Calculated properties

ordered Mg<sub>0.75</sub>Zn<sub>0.25</sub>F<sub>2</sub> (#71) by PBEsol (remark: doubtful) -> directionally averaged hole effective mass (harmonic mean) 2.081 mₑ
Br3 Cl3 Pt1 Rb2 (#160) by PBE (remark: doubtful) -> directionally averaged hole effective mass (harmonic mean) 1.531 mₑ
Mg2CdZnO4 (P3m1) by PBE -> directionally averaged hole effective mass (harmonic mean) 1.098 mₑ, Voigt–Reuss–Hill shear modulus 35.57 GPa, polycrystalline Young's modulus (Hill) 95.97 GPa, elastic tensor component C<sub>11</sub> 150.0 GPa, elastic tensor component C<sub>12</sub> 77.52 GPa
SnGeSTe (R3m) by r²SCAN+rVV10 (remark: doubtful: the gap is so narrow that the bands may be inverted) -> directionally averaged hole effective mass (harmonic mean) 0.071 mₑ
SrPbHfZrO6 (R3m) by PBE -> directionally averaged hole effective mass (harmonic mean) 1.579 mₑ, highest Γ-point phonon frequency of the simulation cell 803.0 cm⁻¹
ordered Sn<sub>0.5</sub>Ge<sub>0.5</sub>Se<sub>0.75</sub>Te<sub>0.25</sub> (#6) by GLLB-SC -> directionally averaged hole effective mass (harmonic mean) 0.222 mₑ
LaY3Al4O12 (Im-3m) by PBEsol -> directionally averaged hole effective mass (harmonic mean) 0.766 mₑ
ordered Hf<sub>0.6</sub>Zr<sub>0.4</sub>S<sub>2</sub> (#12) by PBE+D3(BJ) -> directionally averaged hole effective mass (harmonic mean) 0.639 mₑ
copper iodide (#156) by LDA -> directionally averaged hole effective mass (harmonic mean) 0.540 mₑ [experiment: CuI (F-43m): hole mass = 1.4 m_e (from emission band temperature shift, exciton-electron collision emission)]
As1 F4 H16 P3 (#8) by r²SCAN+D3(BJ)-ATM (remark: doubtful) -> directionally averaged hole effective mass (harmonic mean) 4.572 mₑ
ordered TiCoSb<sub>0.75</sub>As<sub>0.25</sub> (#215) by PBEsol (remark: doubtful) -> directionally averaged hole effective mass (harmonic mean) 0.747 mₑ
ordered Ba<sub>0.5</sub>Sr<sub>0.5</sub>FI (#11) by PBEsol (remark: doubtful) -> directionally averaged hole effective mass (harmonic mean) 1.074 mₑ